{"compound": "CaZn3F8", "space_group": "Pm-3m", "method": "SevenNet-0 (machine-learned potential)", "highest zone-centre vibration of the computed cell [cm⁻¹]": 438.2}
{"compound": "orthorhombic Ta2NbAlCN3", "space_group": "Pmm2", "method": "MACE-MPA-0 (machine-learned potential)", "highest zone-centre vibration of the computed cell [cm⁻¹]": 550.6}
{"compound": "SnSiO4", "space_group": "P2", "method": "rigid-ion Morse (force field)", "highest zone-centre vibration of the computed cell [cm⁻¹]": 1004}
{"compound": "orthorhombic sodium lithium silver fluoride (Na2LiAg2F5)", "space_group": "Imm2", "method": "SevenNet-0 (machine-learned potential)", "highest zone-centre vibration of the computed cell [cm⁻¹]": 331.1}
{"compound": "TiGe3As4O2", "space_group": "P1", "method": "PBE", "highest zone-centre vibration of the computed cell [cm⁻¹]": 696.0, "hole mass (harmonic mean over directions) [m_e]": 0.690}
{"compound": "orthorhombic ordered AlP0.25As0.5Sb0.25", "space_group": "Pmm2", "method": "GFN1-xTB (tight binding)", "highest zone-centre vibration of the computed cell [cm⁻¹]": 413.4}
{"compound": "Cd4Te3Se", "space_group": "P-43m", "method": "PBE", "highest zone-centre vibration of the computed cell [cm⁻¹]": 151.8, "energy of mixing from CdSe and CdTe in the F-43m structure [meV/atom]": 10.05}
{"compound": "orthorhombic GeScBiSe2Te2", "space_group": "Pmm2", "method": "MACE-MPA-0 (machine-learned potential)", "highest zone-centre vibration of the computed cell [cm⁻¹]": 218.9}
{"compound": "cubic ordered SrZr0.5Ti0.5O3", "space_group": "Fm-3m", "method": "PBEsol", "highest zone-centre vibration of the computed cell [cm⁻¹]": 843.6}
{"compound": "Al3GaP4", "space_group": "P-43m", "method": "PBEsol", "highest zone-centre vibration of the computed cell [cm⁻¹]": 433.7, "energy of mixing from AlP and GaP in the F-43m structure [meV/atom]": 3.125}
{"compound": "cubic ordered HgTe0.25Se0.75", "space_group": "P-43m", "method": "PBEsol", "highest zone-centre vibration of the computed cell [cm⁻¹]": 162.3, "energy of mixing from HgTe and HgSe in the F-43m structure [meV/atom]": 8.004}
{"compound": "tetragonal strontium zirconium tin oxide (Sr4Zr3SnO12)", "space_group": "P4/m", "method": "PBE", "highest zone-centre vibration of the computed cell [cm⁻¹]": 771.4}